Calculated properties

otherwise Cl-covered Si(001) with a (2×1) reconstruction, reaction Si2H6(g) → SiH3* + SiH3* (dissociative adsorption) at the two atoms of one dimer (bare Si and bare Si), 2.36 nm² supercell | HSE06-D3(BJ)//r²SCAN+rVV10 with a ωB97M-V cluster correction (remark: r2SCAN+rVV10 missed its lab check on barriers) | activation barrier (from the adsorbed state): 0.45 eV | transition-state energy (relative to the separated reactants): -0.31 eV | reverse barrier: 2.48 eV | overall barrier (largest rise from any state to a later one): 0.45 eV
non-crystalline SiO2 with 4.1 F atoms per square nanometre, ligand transfer F* + BCl3 → Cl* + BFCl2, which hands Cl to a top Si atom (originally bonded to 3 O and 1 F), 1.45 nm² supercell | RPBE//r²SCAN+rVV10 (remark: r2SCAN+rVV10 missed its lab check on barriers; one patch of a glass that a learned potential made) | activation barrier (from the adsorbed state): 1.37 eV | transition-state energy (relative to the separated reactants): 1.71 eV | reverse barrier (from the adsorbed products): 1.60 eV | overall barrier (largest rise from any state to a later one, desorption included): 1.71 eV